Simulation summary

[rev-vdW-DF2//r2SCAN+rVV10] amorphous HfO2 surface with an OH density of 6.7 nm⁻², reaction O-H* + MoO2Cl2 → O-MoO2Cl* + HCl at a full inhibitor layer of 3-hexyne (bound by hexyne + H* → C6H11*; 2.5 per nm²), less one molecule per cell,, 1.19 nm² supercell (remark: not checked against measurements; one patch of a glass that a learned potential made): reaction energy before product desorption, relative to the separated reactants = -0.99 eV, reaction energy from the separated reactants to the separated products = -0.48 eV